monoclinic ZrO2 (P21/c), Nb on Zr's site next to a vacancy of O, charge +1, on the O site with 3 Zr at 2.05 to 2.16 Å / r2SCAN meta-GGA (remark: the vacancy's electrons may be shared out unevenly) / Bader charge on a single O atom at 2.0 Å from the defect centre, the lower of 2 distinct values there: -1.35 e / O QTAIM charge (single atom, 2.0 Å from the defect centre, higher-valued of 2 site types there): -1.27 e / Bader charge on a single O atom at 2.1 Å from the defect centre: -1.24 e / Bader charge on a single O atom at 2.4 Å from the defect centre: -1.35 e / Bader charge on a single Zr atom at 2.5 Å from the defect centre: 2.42 e / Bader charge on a single Zr atom at 2.6 Å from the defect centre: 2.48 e
baddeleyite-type HfO2, lutetium incorporated on the hafnium sublattice adjacent to silicon incorporated on the hafnium sublattice, charge -1, atom: O with 1 Si at 1.63 Å, 1 Hf at 2.04 Å and 1 Lu at 2.25 Å, 1.6 Å from the defect / r2SCAN meta-GGA / ground-state Bader charge of O: -1.50 e / O Bader charge variation ΔQ with respect to the perfect lattice: -0.20 e
hydroxyl-terminated bixbyite In2O3(111) with 3.4 bridging OH groups per square nanometer, surface O atom (bonded to 3 In, and to Sn of the adsorbate; 0.6 Å below the adsorbate-free surface's top heavy atom) beside the adsorbed product of the step O-Sn(NMe2)3* + H2O → O-Sn(NMe2)2(OH)* + HNMe2 (earlier: Sn(NMe2)4 binds at O-H and loses NMe2 as HNMe2), surface coverage 0.56 nm⁻² / r2SCAN on r2SCAN+rVV10 geometries (remark: the product may have lower forms) / ground-state Bader charge of O: -1.29 e / Bader charge of O with the core hole (hole charge included): -0.83 e
ZrHfO4 (Pc), magnesium incorporated on the hafnium sublattice adjacent to yttrium incorporated on the zirconium sublattice, ferroelectric orthorhombic phase with alternating (001) planes of Hf and Zr, q = -1 / r2SCAN meta-GGA / Bader charge on a single O atom at 3.1 Å from the defect centre: -1.35 e / Bader charge on a single O atom at 3.3 Å from the defect centre: -1.30 e / Bader charge on a single O atom at 3.4 Å from the defect centre: -1.33 e / Bader charge on a single O atom at 3.6 Å from the defect centre: -1.34 e / Bader charge on a single O atom at 3.7 Å from the defect centre: -1.36 e / Bader charge on a single O atom at 3.8 Å from the defect centre: -1.35 e
(101) surface of α-cristobalite SiO2 with a single-silanol density of 4.9 nm⁻², surface O atom (bonded to Si, and to Sb of the adsorbate; 0.3 Å below the adsorbate-free surface's top heavy atom) beside the adsorbed product of the step O-Sb(OEt)2* + H2S → O-Sb(OEt)(SH)* + EtOH (earlier: Sb(OEt)3 binds at O-H and loses OEt as EtOH), surface coverage 0.61 nm⁻² / r2SCAN on r2SCAN+rVV10 geometries (remark: the product may have lower forms; less sure, as electrons probably drifted into a level that the hole pulls down) / Bader charge of O with the core hole (hole charge included): -0.85 e
hydroxylated α-Al2O3(0001) (15.3 bridging OH/nm²), surface O atom (bonded to H and 2 Al, and to Al of the adsorbate; level with the adsorbate-free surface's top heavy atom; one of 2 alike) beside the adsorbed product of the step O-H* + Al(OiPr)3 → O-Al(OiPr)2* + iPrOH, surface coverage 0.73 nm⁻² / r2SCAN on r2SCAN+rVV10 geometries (remark: the product may have lower forms) / ground-state Bader charge of O: -1.52 e / Bader charge of O with the core hole (hole charge included): -0.93 e / max–min spread in initial-state O 1s chemical shifts among like atoms: 0.30 eV
MgO(100) (clean surface), surface O atom (bonded to 2 Mg, and to Ti of the adsorbate; 0.7 Å above the adsorbate-free surface's top heavy atom) beside the adsorbed product of the step TiCl4 → TiCl3* + Cl*, surface coverage 0.71 nm⁻² / r2SCAN on r2SCAN+rVV10 geometries (remark: the product may have lower forms) / ground-state Bader charge of O: -1.38 e / Bader charge of O with the core hole (hole charge included): -0.86 e
TiO2(001) (anatase, hydroxylated, terminal OH at 4.7 nm⁻²), surface O atom (bonded to H and Ti, and to Al of the adsorbate; donating an H bond to O; level with the adsorbate-free surface's top heavy atom) beside intact adsorbed AlCl3, surface coverage 0.78 nm⁻² / r2SCAN on r2SCAN+rVV10 geometries (remark: the real surface's full reconstruction is left out) / ground-state Bader charge of O: -1.41 e / Bader charge of O with the core hole (hole charge included): -0.85 e
cubic Y2O3, nitrogen incorporated on the oxygen sublattice adjacent to silicon incorporated on the yttrium sublattice, charge state -2, at the Y site coordinated by 6 O at 2.25–2.33 Å / r2SCAN meta-GGA / Bader charge on a single O atom at 4.1 Å from the defect centre: -1.46 e / Bader charge on a single O atom at 4.2 Å from the defect centre: -1.47 e / average Bader charge of 2 Y atoms 4.4 Å from the defect center: 2.19 e
hydroxylated hexagonal La2O3(0001) (10.0 OH/nm²), surface O atom (bonded to 3 La, and to Al of the adsorbate; 0.3 Å below the adsorbate-free surface's top heavy atom; one of 2 alike) beside the adsorbed product of the step O-H* + O-AlMe(OiPr)* → (O)2Al(OiPr)* + CH4 (earlier: AlMe2(OiPr) monomer binds at O-H and loses Me as CH4), surface coverage 0.83 nm⁻² / r2SCAN on r2SCAN+rVV10 geometries (remark: one of several forms of this termination; the surface is metastable, as it has a lower form; the product may have lower forms; a little less sure, as it converged slowly) / Bader charge of O with the core hole (hole charge included): -0.88 e
a-Ta2O5 functionalized with OH at 4.7 groups/nm², surface O atom (bonded to 2 H and Ta; donating an H bond to O; 2.3 Å below the adsorbate-free surface's top heavy atom) beside the adsorbed product of the step O-H* + O-TaCl4* → (O)2TaCl3* + HCl (earlier: TaCl5 binds at O-H and loses Cl as HCl), surface coverage 0.79 nm⁻² / r2SCAN on r2SCAN+rVV10 geometries (remark: one small patch, and a learned potential made the glass; the surface is metastable, as it has a lower form; the product may have lower forms) / ground-state Bader charge of O: -1.28 e / Bader charge of O with the core hole (hole charge included): -0.80 e